Ta3B4 on Cd2SeTe(001) | r²SCAN | interface energy: 1.38 J/m²
MnGa(001)/SnSe(010) [Cmcm] interface | r²SCAN+rVV10 with HSE06 band edges (remark: this method failed a lab check: a barrier's change between two metals on one substrate) | electron barrier: 0.42 eV | hole barrier: 0.07 eV
a-Zr0.7Y0.3O1.85/Ge interface | r²SCAN with hybrid band edges (remark: a learned potential made the glass; this method failed its lab check) | electron barrier: 2.369 eV | hole barrier: 2.79 eV
HgCdTe2(100) [zincblende (110)]/InGaSb2(100) [zincblende (110)] interface, coincidence cell 3 | r²SCAN+rVV10 (remark: not checked against measurements) | valence offset (film less substrate): -0.51 eV | conduction offset (film less substrate): -0.31 eV
amorphous Zr0.6Ba0.4O1.6 on 4H-SiC | dielectric-dependent PBE0 (remark: a learned potential made the glass) | calculated insulator gap: 5.765 eV
Sn(100)/CaMoO4(112) stack | r²SCAN+rVV10 | spacing: 2.05 Å
Hf2Ga3 on H-terminated diamond(001) | r²SCAN | interface energy: 1.78 J/m²
I4/mmm Mn2Au(001) on F-43m CdTe(100) | r²SCAN+rVV10 with HSE06 band edges (remark: this method failed a lab check: a barrier's change between two metals on one substrate) | electron barrier: 0.35 eV | hole barrier: 0.94 eV
Rb2PtCl6(110)/Si3Ge(112) [diamond structure (110)] interface | r²SCAN+rVV10 with HSE06 band edges | valence offset (film less substrate): -1.53 eV | conduction offset (film less substrate): 0.66 eV
AlP(110)/CuInS2(110) interface | r²SCAN+rVV10 | valence offset (film less substrate): -0.75 eV
two-layer AlSiSe3 | r²SCAN+rVV10 | normal stiffness: 47.3 GPa/nm | shear stiffness: 8.8 GPa/nm | gap between the layers' outermost nuclei: 3.428 Å
Rh2Si on Si(111), with segregated P | r²SCAN | interface energy: 0.04 J/m²
hexagonal NbN(10-10)/CaBr2(010) junction | r²SCAN+rVV10 | shortest distance across: 2.82 Å | interface dipole: -1.06 eV
β-Al0.25Ga1.75O3/β-Al0.75Ga1.25O3 on β-Al0.25Ga1.75O3(−201) | a dielectric-dependent hybrid with spin–orbit coupling | electron barrier from the first layer into the second: 0.407 eV | calculated first layer's gap: 5.306 eV | calculated second layer's gap: 5.817 eV
TaIr3(100)/Ag2O3(010) junction | r²SCAN+rVV10 | shortest distance across: 1.81 Å | interface dipole: -1.03 eV
WSTe on MoSe2 | r²SCAN+rVV10 with HSE06 band edges (remark: this method failed a lab check: barrier for holes) | hole barrier from the lower sheet into the upper: -0.921 eV
Si(110)/AlInP2(100) [zincblende (110)] interface, coincidence cell 3 | r²SCAN+rVV10 with HSE06 band edges (remark: not checked against measurements) | valence offset (film less substrate): 0.47 eV | conduction offset (film less substrate): -0.60 eV
VH2(111)/ZrS2(0001) interface | r²SCAN+rVV10 with HSE06 band edges (remark: this method failed a lab check: a barrier's change between two metals on one substrate) | electron barrier: 0.21 eV | hole barrier: 1.46 eV
CoSi/InP(100) interface | r²SCAN with HSE06 band edges (remark: this method failed a lab check: a barrier's change between two contacts on one III–V crystal; this method failed a lab check: a barrier's change between two nitrides or other such compounds on Si or Ge) | electron barrier: 0.35 eV | hole barrier: 0.99 eV
a-Al0.6Nd0.4O1.5/Si interface | r²SCAN (remark: a learned potential made the glass; this method failed its lab check) | insulator density: 4.710 g/cm³ | insulator's optical permittivity: 3.250
AlGaAs2(100) [zincblende (110)]/InGaP2(100) [zincblende (110)] junction | r²SCAN+rVV10 | work of separation: 1.99 J/m² | shortest distance across: 2.36 Å | interface dipole: -0.22 eV
Ti2N on ZnO(000-1) | r²SCAN | interface energy: -2.57 J/m²
LaH2/In2AsP(001) interface | r²SCAN with HSE06 band edges (remark: this method failed its lab check) | electron barrier: -0.44 eV | hole barrier: 1.19 eV
fluorine substituting for oxygen at the Au(001)/β-Ga2O3(100) interface, 2.83×10¹⁴ atoms/cm² | r²SCAN (remark: a lone dopant may differ; an idealized interface; this method failed its lab check on Si and Ge) | electron barrier: 0.10 eV | hole barrier: 2.93 eV
HfIr3/4H-SiC(000-1) interface | r²SCAN | interface energy: 1.23 J/m²
Sb(0001)/Mg2SiO4(100) stack | r²SCAN+rVV10 (remark: this method failed a lab check: a work of adhesion's change between two substrates) | work of separation: 0.38 J/m² | work of adhesion (at most twice the metal's surface energy): 0.38 J/m² | contact angle: 74 degrees
LaSi on Ge(001) | r²SCAN | interface energy: -0.27 J/m²
Bi(0001)/AlF3(01−12) stack | r²SCAN+rVV10 (remark: this method failed a lab check: a work of adhesion's change between two substrates) | work of separation: 0.23 J/m² | work of adhesion (at most twice the metal's surface energy): 0.23 J/m² | contact angle: 105 degrees
CoGa(110)/LaCuOSe(100) interface | r²SCAN+rVV10 with HSE06 band edges (remark: this method failed a lab check: a barrier's change between two metals on one substrate) | electron barrier: 1.22 eV | hole barrier: 1.41 eV
junction between AlxGa1−xN (x = 0.5) and InxAl1−xN (x = 0.0625) grown on AlN(10−10) | HSE06 with spin–orbit coupling (remark: this method failed a lab check: barrier for holes) | hole barrier from the first layer into the second: 0.284 eV
hexagonal MoTe2(0001)/Al2TiO5(010) interface | r²SCAN+rVV10 with HSE06 band edges | valence offset (film less substrate): 3.56 eV | conduction offset (film less substrate): 0.04 eV
P63/mmc V2AlC(0001) on Fm-3m Co2FeGa(111) | r²SCAN+rVV10 | work of separation: 4.59 J/m² | shortest distance across: 2.34 Å | contact potential: -0.02 eV